Simulation summary

r2SCAN+U run on tetragonal WTaCaO6 [P42nm] finished: r.m.s. amplitude of thermal vibration of Ca along the c-axis at T = 298 K = 0.070 Å, square root of the mean-square displacement (MSD) of Ca along an axis normal to c at 298 K = 0.086 Å, r.m.s. amplitude of thermal vibration of Ta along the c-axis at T = 298 K = 0.059 Å, square root of the mean-square displacement (MSD) of Ta along an axis normal to c at 298 K = 0.060 Å, r.m.s. amplitude of thermal vibration of W along the c-axis at T = 298 K = 0.054 Å, square root of the mean-square displacement (MSD) of W along an axis normal to c at 298 K = 0.057 Å
r²SCAN run on Sr2Cu2TeO6Br2 [P21/c] finished: rms displacement of Sr along the a axis at 298 K = 0.108 Å, rms displacement of Sr along the b axis at 298 K = 0.099 Å, r.m.s. amplitude of thermal vibration of Sr along the c-axis at T = 298 K = 0.139 Å, rms displacement of Cu along the a axis at 298 K = 0.107 Å, rms displacement of Cu along the b axis at 298 K = 0.070 Å, r.m.s. amplitude of thermal vibration of Cu along the c-axis at T = 298 K = 0.074 Å